With DFT-r2SCAN, we obtain for a beryllium-for-lithium substitution (BeLi) in ferroelectric LiTaO3 (sublattice concentration 1/8) (remark: doubtful) a net spin moment of the cell of 0.260 μB and a largest spin moment on one atom of 0.076 μB.
With DFT-r2SCAN, we obtain for a gold-for-zinc substitution (AuZn) in tetragonal AgZn2AlS4 (space group I-42m, No. 121) (sublattice concentration 1/8) a net spin moment of the cell of 1 μB and a largest spin moment on one atom of 0.229 μB.
With r2SCAN+rVV10, we obtain for a cobalt-for-platinum substitution (CoPt) (site 3 of 4) in tetragonal WPt9In2 (space group P4/mmm, No. 123) (sublattice concentration 1/18) (remark: doubtful) a net spin moment of the cell of 1.575 μB.
Calculations on a bismuth-for-tungsten substitution (BiW) in monoclinic SrWO4 (space group C2/c, No. 15) (sublattice concentration 1/4) with vdW-DF-cx yield a net spin moment of the cell of 1 μB and a largest spin moment on one atom of 0.237 μB.
Calculations on In substituting for Mg (site 1 of 2) in Mg2PbMnO6 (space group R3) (1 in 8) with AM05 (remark: doubtful) yield a net spin moment of the cell of 11 μB.
With vdW-DF-cx, we obtain for a neutral iodine-site vacancy (VI) (5-fold site) in tetragonal Rb2PdI6 (space group I4/m, No. 87) (36-atom simulation cell) a net spin moment of the cell of 0.979 μB and a largest spin moment on one atom of 0.320 μB.
With DFT-r2SCAN, we obtain for an iridium-for-aluminum substitution (IrAl) (next to 1 N) in rhombohedral Al6C3N2 (space group R-3m, No. 166) (sublattice concentration 1/24) (remark: doubtful: the moment doesn't fit the electron count, so bands are partly filled on this k-mesh) a net spin moment of the cell of 0.995 μB and a largest spin moment on one atom of 0.312 μB.
Calculations on Sn substituting for Sb in Ba2ScSbO6 (space group Fm-3m) (1 in 4) with WC (remark: doubtful) yield a net spin moment of the cell of 0.003 μB and a largest spin moment on one atom of 0.000 μB.